With PBEsol, we obtain for gold replacing magnesium in MgV$_2$O$_4$ [No. 141] (1 out of 4) (remark: not the ground state) an electronic density of states near the Fermi level (within about 0.4 eV) of 0.630 states/eV per atom, a degree of spin polarisation around E$_F$ of 78.35 %, a M$_{tot}$ per cell of 14.61 μB and a maximum atom-resolved spin moment of 1.486 μB.
Calculations on a neutral magnesium vacancy defect (next to 1 Au, 6 Mg and 3 Rh) in Mg$_8$Rh$_2$Au [No. 2] (supercell of 33 atoms) with PBEsol yield an electronic density of states near the Fermi level (within about 0.4 eV) of 0.395 states/eV per atom.
With TM, we obtain for Ag$_4$Cu$_3$ [No. 166] an electronic density of states near the Fermi level (within about 0.4 eV) of 0.285 states/eV per atom.
With v2-sregTM, we obtain for Ca substituting for Mg in Mg2Pt3Si [R-3m] (1 in 8) an electronic density of states near the Fermi level (within about 0.4 eV) of 0.276 states/eV per atom.
With LDA, we obtain for CaCuAl [No. 139] an electronic density of states near the Fermi level (within about 0.4 eV) of 0.401 states/eV per atom.
Calculations on a neutral tantalum vacancy defect in Ta$_2$MoCo$_9$ [No. 164] (supercell of 36 atoms) with AM05 yield an electronic density of states near the Fermi level (within about 0.4 eV) of 1.312 states/eV per atom.
With HSE06, we obtain for Co$_2$LiGe [No. 123] an electronic density of states near the Fermi level (within about 0.4 eV) of 0.276 states/eV per atom.
Calculations on Fe$_7$Al$_4$Ge$_6$ [No. 229] with AM05 yield an electronic density of states near the Fermi level (within about 0.4 eV) of 0.627 states/eV per atom, a degree of spin polarisation around E$_F$ of -64.53 % and a maximum atom-resolved spin moment of 1.586 μB.
With r²SCAN, we obtain for neutral palladium on the zinc site (14-fold site) in Pd$_4$Zn$_2$GaSn [No. 123] (supercell of 32 atoms) (remark: doubtful: the average over energy may be far from the value at the Fermi level itself, and can even change the other way) an electronic density of states near the Fermi level (within about 0.4 eV) of 0.344 states/eV per atom.
With HSE06, we obtain for Pt$_5$Au [No. 123] an electronic density of states near the Fermi level (within about 0.4 eV) of 0.980 states/eV per atom.
Calculations on tin replacing platinum in A15 Cr$_3$Pt (Sn doping level: 12.5%) with OFR2 yield an electronic density of states near the Fermi level (within about 0.4 eV) of 1.245 states/eV per atom.
With HSEsol, we obtain for copper replacing zinc in TiZnIn$_2$ [No. 123] (1 out of 8) an electronic density of states near the Fermi level (within about 0.4 eV) of 0.265 states/eV per atom.
With PBEsol, we obtain for bismuth replacing arsenic in Zr$_3$Ti$_3$SiAs$_2$ [No. 157] (1 out of 6) an electronic density of states near the Fermi level (within about 0.4 eV) of 0.591 states/eV per atom.
Calculations on titanium replacing tantalum (site 2 of 4) in Ta$_7$Mo [No. 10] (1 out of 28) with r2SCAN+SOC yield an electronic density of states near the Fermi level (within about 0.4 eV) of 1.173 states/eV per atom.
With HISS, we obtain for a neutral tantalum vacancy defect (site 3 of 3) in Zr$_3$Ta$_5$C$_8$ [No. 12] (supercell of 48 atoms) an electronic density of states near the Fermi level (within about 0.4 eV) of 0.191 states/eV per atom.
Calculations on neutral arsenic on the selenium site (site 1 of 2) in Y$_4$SbAsSe$_2$ [No. 10] (supercell of 32 atoms) with r2SCAN+SOC yield an electronic density of states near the Fermi level (within about 0.4 eV) of 0.313 states/eV per atom.
With PBEsol, we obtain for hafnium replacing zirconium in Zr$_2$V$_3$Cr [No. 166] (1 out of 8) an electronic density of states near the Fermi level (within about 0.4 eV) of 1.430 states/eV per atom.
With HSE06, we obtain for hafnium replacing zirconium in cubic Laves phase ZrCo$_2$ (1 out of 8) an electronic density of states near the Fermi level (within about 0.4 eV) of 0.815 states/eV per atom.
With r2SCAN+SOC, we obtain for Ge substituting for Al in ScNiAl [P31m] (1 in 9) an electronic density of states near the Fermi level (within about 0.4 eV) of 0.625 states/eV per atom.
Calculations on NbV2Ir5 [Amm2] with MS1 yield an electronic density of states near the Fermi level (within about 0.4 eV) of 0.734 states/eV per atom and an excess enthalpy over a mechanical mixture of Amm2 V$_3$Ir$_5$ and Amm2 Nb$_3$Ir$_5$ of 4.572 meV per atom.
With r²SCAN, we obtain for BaNiRuGe$_2$ [No. 119] an electronic density of states near the Fermi level (within about 0.4 eV) of 0.348 states/eV per atom.
Calculations on Ta3B4 [Immm] with r2SCAN+D3(BJ)+SOC yield an electronic density of states near the Fermi level (within about 0.4 eV) of 0.261 states/eV per atom.
With r²SCAN, we obtain for cadmium replacing magnesium in BaMgPdZn [No. 160] (1 out of 8) an electronic density of states near the Fermi level (within about 0.4 eV) of 0.527 states/eV per atom.
With SG4, we obtain for cadmium replacing indium (site 1 of 2) in Ti$_{12}$In$_3$Sn [No. 47] (1 out of 6) an electronic density of states near the Fermi level (within about 0.4 eV) of 1.446 states/eV per atom.